First-principles data

With GGA-PBE, we obtain for monoclinic lanthanum lutetium oxide in P2_1/m an average Lu-site bond length (7 nearest neighbors) of 2.347 Å.

With PBE+D3(BJ), we obtain for MgZnNBr in R3m a calculated direct gap E_g,dir of 1.263 eV.

Calculations on orthorhombic MnFeNi2 in Pmmm with r²SCAN (remark: doubtful: it includes the strain energy of another functional's geometry) yield a ΔH_f of -0.06 eV atom⁻¹.

Calculations on MgSb2O5 in Cmcm with PW91 yield an electronic DOS in a window of about ±0.4 eV centered on the Fermi energy of 0.240 states/eV per atom.